crystal & case & theory & remark & result \\
\hline
amorphous Al2O3 with 7.2 OH per nm² & reaction O-H* + MoCp2H2 → O-MoH2(C5H5)* + CpH (MoCp2H2 = bis(cyclopentadienyl)dihydridomolybdenum) at a full inhibitor layer of (dimethylamino)trimethylsilane (bound by SiMe3(NMe2) + H* → SiC3H9* + C2H7N; 2.7 per nm²), less one molecule per cell,, 1.11 nm² cell & r2SCAN+rVV10 & one patch of a glass that a learned potential made; the slab has a lower form & d(H–C) of the reacting pair at the TS 1.37 Å; d(Mo–O) of the reacting pair at the TS 2.00 Å; d(O–H) of the reacting pair at the TS 1.27 Å; smallest of 5 reacting Mo–C interatomic distances at the saddle point 2.40 Å; reacting molybdenum–carbon distance at the transition state, longest of 5 3.65 Å \\
amorphous SiO$_2$ with 4.1 OH per 100 Å² of surface & reaction O-H* + Ru(PhEt)(Et-chd) → O-Ru(PhEt)(Et-chd·H)* (Ru(PhEt)(Et-chd) = (1-ethyl-1,4-cyclohexadiene)(ethylbenzene)ruthenium) at a full inhibitor layer of bis(dimethylamino)dimethylsilane (bound by SiMe2(NMe2)2 + H* → SiC4H12N* + C2H7N; 2.1 per nm²), less one molecule per cell,, 1.45 nm² cell & r2SCAN+rVV10 & a spectator ligand has slipped on or left its metal; one patch of a glass that a learned potential made; the reference layer relaxed to a lower form; the slab has a lower form & d(H–C) of the reacting pair at the TS 1.41 Å; d(Ru–O) of the reacting pair at the TS 2.35 Å; d(O–H) of the reacting pair at the TS 1.33 Å; d(Ru–C) of the reacting pair at the TS 2.17 Å \\
amorphous HfO$_2$ with 6.7 OH per 100 Å² of surface & reaction [C6H5N]H* + Ru(EtCp)2 → [C6H5N]Ru(EtCp)* + EtCpH (Ru(EtCp)2 = bis(ethylcyclopentadienyl)ruthenium) at a full inhibitor layer of aniline (bound by aniline + OH* → C6H6N* + H2O; 4.2 per nm²), less one molecule per cell,, 1.19 nm² cell & r2SCAN+rVV10 & one patch of a glass that a learned potential made & d(H–C) of the reacting pair at the TS 1.33 Å; d(Ru–N) of the reacting pair at the TS 2.18 Å; d(N–H) of the reacting pair at the TS 1.34 Å; smallest of 5 reacting Ru–C interatomic distances at the saddle point 2.13 Å; reacting ruthenium–carbon distance at the transition state, longest of 5 3.13 Å \\
a-MoO$_3$ surface (4.1 OH nm⁻²) representing the native oxide of molybdenum & reaction O-H* + Ru(tmm)(CO)3 → O-Ru(CO)3(tmm·H)* (Ru(tmm)(CO)3 = tricarbonyl(trimethylenemethane)ruthenium) at a full inhibitor layer of 3-hexyne (bound by hexyne + H* → C6H11*; 2.7 per nm²), less one molecule per cell,, 1.46 nm² cell & r2SCAN+rVV10 & a surface atom is drawn up, over an unknown barrier; an unconfirmed saddle; one patch of a glass that a learned potential made & d(H–C) of the reacting pair at the TS 1.29 Å; d(Ru–O) of the reacting pair at the TS 3.18 Å; d(O–H) of the reacting pair at the TS 1.46 Å; d(Ru–C) of the reacting pair at the TS 2.36 Å \\